Calculated properties

1. polar orthorhombic (Pca21) Hf0.5Zr0.5O2 with Ca on 6.25% of the cation sites and Nb on 12.5% of the cation sites, stress-free, one quasi-random Hf13Zr13Nb4Ca2O64 cell, single domain, axis 1 the long one and 3 along the polarization as counted from fluorite: GGA-PBEsol (remark: not checked against measurements) elastic tensor component C11 343 GPa, elastic tensor component C22 360 GPa, elastic tensor component C33 347 GPa, elastic tensor component C23 121 GPa, elastic tensor component C13 105 GPa, elastic tensor component C12 135 GPa
2. wurtzite GaN alloyed with Sc at 25% of the cation sites, (0001)-oriented film at -3% biaxial strain, single Ga36Sc12N48 special quasirandom structure, monodomain: GGA-PBEsol (remark: not checked against measurements) elastic tensor component C11 315 GPa, elastic tensor component C12 162 GPa, elastic tensor component C13 128 GPa, elastic tensor component C33 325 GPa, elastic tensor component C44 62 GPa
3. polar Pca2₁ ZrO2 containing Sr on 3.12% of cation sites together with compensating O-site vacancies on 1.56% of O sites, biaxially strained (-3%) (111) film, one Zr31SrO63 special quasi-random supercell, monodomain state, direction 1 the long axis and direction 3 the polar axis, with P measured from fluorite: DFT-LDA (remark: not checked against measurements) elastic tensor component C11 424 GPa, elastic tensor component C22 368 GPa, elastic tensor component C33 316 GPa, elastic tensor component C23 112 GPa, elastic tensor component C13 145 GPa, elastic tensor component C12 188 GPa
4. wurtzite BeO alloyed with Mg at 8.33% of the cation sites, fully relaxed, single Be44Mg4O48 SQS, single domain: r2SCAN meta-GGA (remark: not checked against measurements) elastic tensor component C11 409 GPa, elastic tensor component C12 129 GPa, elastic tensor component C13 104 GPa, elastic tensor component C33 415 GPa, elastic tensor component C44 133 GPa